Calculated properties

SiBr₃ on the (110) surface of molybdenum
functional: optB88-vdW//rev-vdW-DF2
remark: the same calculation in rev-vdW-DF2 missed its lab check; some starts fell apart, so it may be short-lived
formation energy referenced to gas-phase HBr, SiH₄ and H₂: -4.06 eV

CN on CH/Ru(0001) at a precoverage of 7.9 CH/nm², lateral cell area: 1.02 nm²
functional: RPBE//rev-vdW-DF2
remark: the same calculation in rev-vdW-DF2 missed its lab check on clean surfaces; the layer has a lower arrangement that the search missed
formation energy referenced to gas-phase CH₄, NH₃ and H₂: 2.63 eV
ΔΔE_ads vs. clean surface (positive = weaker binding): 0.33 eV

N_O in a-InGaZnO₄, O site originally coordinated by Ga (1.83 Å) and two Zn (1.93, 1.96 Å), E_F at the CBM, referenced to ½N₂ and ½O₂
functional: HISS
remark: a learned potential made the glass; not checked against measurements, and a related check on crystals missed; one site in one model
defect formation energy, q = -1: 3.61 eV